Simulation summary

Task: estimate the r2SCAN with HSE06 band edges result for ZrSi on a Si (110) substrate.
Answer: electron barrier 0.295 eV and hole barrier 0.824 eV

Task: estimate the r2SCAN+rVV10 with HSE06 band edges result for the cubic Nb (100)/rhombohedral AgScO2 (01-12) interface (remark: this method failed a lab check: a barrier's change between two metals on one substrate).
Answer: electron barrier 1.04 eV and hole barrier 2.48 eV

Task: estimate the r2SCAN+rVV10 with HSE06 band edges result for the orthorhombic ZrSi2 (001)/rhombohedral PrAlO3 (10-14) interface (remark: this method failed a lab check: a barrier's change between two metals on one substrate; 4f levels left out).
Answer: electron barrier 1.31 eV and hole barrier 4.13 eV

Task: estimate the r2SCAN+rVV10 with HSE06 band edges result for Fm-3m Al(100) on Ibam SiSe2(010) (remark: this method failed a lab check: a barrier's change between two metals on one substrate).
Answer: electron barrier 0.595 eV and hole barrier 2.06 eV